According to r2SCAN+rVV10//rev-vdW-DF2, the HCOOH* → COOH* + H* step on an Rh(111) slab with 2.5 Me-amd per nm² already adsorbed (1.57 nm² cell, Me-amd: N,N'-dimethylacetamidinate) (remark: the same calculation in rev-vdW-DF2 missed its lab check on clean surfaces' barriers; the barrier may be too high, as the path starts above the reactants' lowest state; the slab's lower magnetic state isn't used) has an energy barrier for the surface reaction from the adsorbed initial state of 0.24 eV and a reverse activation barrier from the separately adsorbed products of 1.24 eV.
According to rev-vdW-DF2, the reaction (CH3)3CNH2* → CH3C(CH2)(CH3)NH2* + H* on Ru(0001) precovered with 2.9 PF3 per nm² (1.02 nm² cell) (remark: this method missed its lab check on clean surfaces' barriers) has an energy barrier for the surface reaction from the adsorbed initial state of 0.72 eV and a TS energy shift, covered minus clean surface, gas-referenced of -0.10 eV.
At the rev-vdW-DF2 level, the reaction Ni(PF3)4* → Ni(PF3)3* + PF3* on the Al/Ni termination of NiAl(110) precovered by CH3 at 7.3 per nm² (periodic surface cell of 1.64 square nanometres) (remark: this method missed its lab check on clean surfaces' barriers) shows an energy barrier for the surface reaction from the adsorbed initial state of 1.30 eV, a transition-state level on the energy profile, with the gas-phase reactant as zero of 0.80 eV and a TS energy shift, covered minus clean surface, gas-referenced of -0.05 eV.
According to optB88-vdW//rev-vdW-DF2, the reaction SiH3N(CH3)2* → N(CH3)2* + SiH3* on Si-terminated PtSi(011) (axes b < a < c) precovered with 3.8 CH3 per nm² (1.58 nm² cell) (remark: the same calculation in rev-vdW-DF2 missed its lab check on clean surfaces' barriers) has an energy barrier for the surface reaction from the adsorbed initial state of 0.41 eV and a TS energy shift, covered minus clean surface, gas-referenced of 0.22 eV.
At the RPBE//rev-vdW-DF2 level, hydrogen loss from adsorbed CCHCHCHCHC (CCHCHCHCHC* → CCHCHCCHC* + H*) on the Mo/Si-terminated (110) slab of tetragonal MoSi2 (remark: the barrier may be too low, as DFT didn't follow the whole path) shows an energy barrier for the surface reaction from the adsorbed initial state of 0.96 eV.
According to RPBE//rev-vdW-DF2, the splitting of surface-bound CH3CHCHC into surface-bound CH2CHCHC and one hydrogen adatom on the nickel/silicon-terminated (010) face of NiSi (b the shortest axis, c the longest) has an energy barrier for the surface reaction from the adsorbed initial state of 1.09 eV.
At the RPBE//rev-vdW-DF2 level, the reaction CH2CN* → CHCN* + H* on Al/Ru-terminated RuAl(110) shows an energy barrier for the surface reaction from the adsorbed initial state of 0.87 eV.
According to RPBE//rev-vdW-DF2, the decomposition of SiH3Cl* to SiH2Cl* + H* over silicon-terminated tetragonal WSi2(112) with preadsorbed bromine (6.4 atoms/nm²) (periodic surface cell of 1.24 square nanometres) (remark: the surface itself rearranges; the layer has a lower arrangement that the search missed; the layer rearranges into a higher form than its reference, and a lower one may exist; the reactant is unbound in this method, so this means little) has an energy barrier for the surface reaction from the adsorbed initial state of 1.86 eV.